When TaNb₂CN₂ (space group #156) is calculated with DFT-PBE, the lattice parameter a is 2.990 Å and the lattice constant c is 8.623 Å.

When NaHgH3 (space group Pm-3m) is calculated with DFT-PBEsol, the lattice parameter a is 3.935 Å, the mass per unit volume is 6.174 g/cm3, the mean nearest-neighbour distance is 2.131 Å and the mean bond length at the Hg site for 6-fold coordination is 1.968 Å.

When I substituting for Se in Tl3AsSe3 (space group R3m) (1 in 12) is calculated with DFT-r2SCAN, the lattice parameter a is 10.25 Å, the lattice constant c is 6.995 Å, the average distance from the dopant atom to the nearest neighboring atom is 3.402 Å and the change in cell volume per atom is 1.905 %.

We ran DFT-PBE on ZrMnAuIn intermetallic (space group #99) and found that its lattice parameter a is 3.460 Å, its lattice constant c is 6.411 Å, its mass per unit volume is 9.910 g/cm3, its mean nearest-neighbour distance is 2.886 Å and its smallest interatomic separation is 2.850 Å.

We ran DFT (LDA) on F incorporated on the O sublattice (next to 1 Nb and 2 V) in Nb₂WVO₈ (niobium tungsten vanadium oxide) (space group #10) (6.25% F substitution) (remark: doubtful: the cells may differ in a second way, such as a distortion that only some of them made, so their differences needn't come from the stated change) and found that its lattice parameter a is 4.794 Å, its b is 2.825 Å, its lattice constant c is 9.580 Å, its average distance from the dopant site to its 3 nearest neighbors is 2.169 Å and its change in cell volume per atom is 0.403 %.

We ran DFT-r2SCAN on Te substituting for Sb (site 3 of 5) in In4GaSb5 (space group R3m) (5% Te) and found that its lattice parameter a is 4.592 Å, its lattice constant c is 56.34 Å, its average distance from the dopant site to its 4 nearest neighbors is 2.946 Å and its change in cell volume per atom is 0.957 %.

We ran r²SCAN+rVV10 on Sb incorporated on the Te sublattice (site 2 of 4) in SnGe₄STe₄ (space group #8) (1 out of 12) and found that its lattice parameter a is 7.116 Å, its b is 4.163 Å, its lattice constant c is 17.91 Å, its average distance from the dopant site to its 3 nearest neighbors is 2.765 Å and its change in cell volume per atom is -1.779 %.

We ran DFT-r2SCAN on Pb incorporated on the Bi sublattice in BiRuO₃ (bismuth ruthenium oxide) (space group #161) (1 out of 6) and found that its lattice parameter a is 5.711 Å, its lattice constant c is 13.04 Å, its average distance from the dopant site to its 6 nearest neighbors is 2.569 Å and its change in cell volume per atom is 1.186 %.